Simulation summary

the gas-phase dissociation HfF4(PMe3) → HfF3(PMe3) + F by r2SCAN-D4//ωB97X-D3(BJ) (remark: not checked against measurements) => bond dissociation energy D_0 6.91 eV
the gas-phase dissociation AsHCl2 → AsHCl + Cl by PBE0-D3(BJ)//ωB97X-D3(BJ) (remark: not checked against measurements) => bond dissociation energy D_0 3.17 eV
gas-phase dissociation SiF2(NHMe) → SiF(NHMe) + F by PBE0-D3(BJ)//ωB97X-D3(BJ) (remark: not checked against measurements) => bond dissociation energy D_0 4.50 eV
gas-phase dissociation WCp2 → WCp + Cp by ωB97M-V//ωB97X-D3(BJ) (remark: not checked against measurements; a ground state's spin is unsure; a structure keeps a stray imaginary mode) => bond dissociation energy D_0 6.05 eV
NH$_2$OH → H$_2$NO + H (gas phase), parent molecule: hydroxylamine by CCSD(T)//ωB97X-D3(BJ) (remark: not checked against measurements) => bond dissociation energy D_0 3.27 eV
gas-phase dissociation InMe(vinyl) → In(vinyl) + CH3 by PBE0-D3(BJ)//ωB97X-D3(BJ) (remark: not checked against measurements) => bond dissociation energy D_0 1.09 eV
SbFCl → SbF + Cl (gas phase) by r2SCAN-D4//ωB97X-D3(BJ) (remark: not checked against measurements) => bond dissociation energy D_0 3.40 eV
TaCl$_5$ → TaCl$_4$ + Cl (gas phase) by B2GP-PLYP-D3(BJ)//ωB97X-D3(BJ) (remark: not checked against measurements) => bond dissociation energy D_0 3.73 eV
gas-phase dissociation AlH2Ph → AlH2 + Ph by r2SCAN-D4//ωB97X-D3(BJ) (remark: not checked against measurements) => bond dissociation energy D_0 3.66 eV
TaOF$_3$ → TaOF$_2$ + F (gas phase) by B2GP-PLYP-D3(BJ)//ωB97X-D3(BJ) (remark: not checked against measurements) => bond dissociation energy D_0 6.54 eV
gas-phase dissociation Hf(NMe2)3(NEtMe) → Hf(NMe2)2(NEtMe) + NMe2 by PBE0-D3(BJ)//ωB97X-D3(BJ) (remark: not checked against measurements) => bond dissociation energy D_0 3.97 eV
PO(OH)$_2$ → P(OH)$_2$ + O (gas phase) by B2GP-PLYP-D3(BJ)//ωB97X-D3(BJ) (remark: not checked against measurements) => bond dissociation energy D_0 5.35 eV